Calculated properties

With LDA, we obtain for MgZnO₂ (P6̄m2) (+2% (0001) biaxial strain, out-of-plane dimension fixed) a strain energy Es of 8.997 meV per atom and a direction-averaged in-plane stress σip (positive for tension) of 6.408 GPa.

With r2SCAN, we obtain for beta-sodium azide (+1.6% (0001) biaxial strain, out-of-plane dimension fixed) a strain energy Es of 0.552 meV per atom and a direction-averaged in-plane stress σip (positive for tension) of 0.764 GPa.

Calculations on hcp silver (biaxial ε∥ = +0.5%, (0001) plane) with GFN1-xTB (tight binding) yield a strain energy Es of 0.353 meV per atom and a direction-averaged in-plane stress σip (positive for tension) of 0.641 GPa.

With MACE-MPA-0 (machine-learned potential), we obtain for zincblende indium phosphide (biaxial ε∥ = +0.75%, (111) plane) a strain energy Es of 1.232 meV per atom and a direction-averaged in-plane stress σip (positive for tension) of 0.975 GPa.

With PET-MAD-S 1.6 (machine-learned potential), we obtain for zincblende cadmium sulphide (biaxial ε∥ = -3.6%, (001) plane) a strain energy Es of 8.961 meV per atom and a direction-averaged in-plane stress σip (positive for tension) of -1.675 GPa.

With PET-OMat-S (machine-learned potential), we obtain for shandite-type Ni3Sn2S2 (R-3m) (+0.75% biaxial strain in the (0001) plane) a strain energy Es of 0.632 meV per atom and a direction-averaged in-plane stress σip (positive for tension) of 0.791 GPa.

Calculations on 2H-SiC (P63mc) (+0.8% biaxial strain in the (11-20) plane) with MEAM (force field) yield a strain energy Es of 2.135 meV per atom and a direction-averaged in-plane stress σip (positive for tension) of 4.115 GPa.

With BKS (force field), we obtain for stishovite (SiO2) (P42/mnm) (+2% uniaxial strain along [100], other dimensions held) a strain energy Es of 5.964 meV per atom and a uniaxial stress σ (positive in tension) of 12.27 GPa.